Calculated properties

formula, space group, system, theory, remark, result, experiment
HfZrTi2O8, Cmm2, +0.5% [100] uniaxial strain, PBEsol, -, volume per atom 11.5 Å^3/atom, -
AlB2N3, R32, -, PET-OMAD-S (machine-learned potential), -, volume per atom 9.4 Å^3/atom, -
AlBAs2, P-6m2, -, MACE-MPA-0 (machine-learned potential), doubtful: it includes the strain energy of another functional's geometry, ΔHf 0.19 eV per atom, -
alpha-Fe, -, -, PBE, -, mass density 8.185 g cm⁻³; mean distance to the closest neighbouring atom 2.451 Å; lattice parameter along the a axis 2.830 Å; average of the 8 shortest interatomic distances from the Fe site 2.451 Å, "density = 7870 kg/m³ (at STP), a = 2.86 Å (α, bcc, 293 K)"
B2 TiZn, Pm-3m, -, MACE-MPA-0 (machine-learned potential), -, volume per atom 15.5 Å^3/atom, -
Na3In2F5, I4/mmm, -, SevenNet-l3i5 (machine-learned potential), -, ΔHf -2.31 eV per atom, -
Au2HgSn, P-6m2, at 2 GPa, r2SCAN, -, electronic DOS in a window of about ±0.4 eV centered on the Fermi energy 0.328 states/eV per atom, -
InVTe4, P2/m, "biaxially strained by +2.25% in the (001) plane, cell otherwise fixed", LDA, -, total magnetic moment per atom 0.05 μ_B/atom, -
PdAuAgBi, R-3m, -, PBE, -, calculated energy band gap 0.00 eV, -
SnGe3Se4, Pm, -3.6% [010] uniaxial strain, rev-vdW-DF2, -, directionally averaged hole effective mass (harmonic mean) 0.332 mₑ; strain energy 5.322 meV atom⁻¹; uniaxial stress (tension positive) -1.926 GPa, -
Ti2PtNiSi4, Pm, biaxially strained by -0.5% in the (010) plane, PBE, -, electronic DOS in a window of about ±0.2 eV centered on the Fermi energy 0.602 states/eV per atom; strain energy 0.446 meV atom⁻¹; mean in-plane normal stress in the tension-positive convention -1.091 GPa, -
WS2, -, "atomically thin sheet, biaxially strained in plane by +1%", GLLB-SC, -, calculated lowest direct bandgap 2.225 eV, -
KYF4, R-3m, -, PBEsol, -, static dielectric constant κ 8.4, -
YSc4N5, Immm, biaxially strained by -3% in the (100) plane, PBE, -, maximum first-shell bond length around scandium 2.316 Å; εzz (z normal to the (100) plane) 1.536 %, -
Y2Sc2InN5, I4mm, +2% biaxial strain in the (001) plane, r2SCAN, -, calculated lowest direct bandgap 0.730 eV, -
Mg3CdZn2O6, Cm, biaxially strained by -2% in the (001) plane, LAK, doubtful, directionally averaged hole effective mass (harmonic mean) 1.167 mₑ, -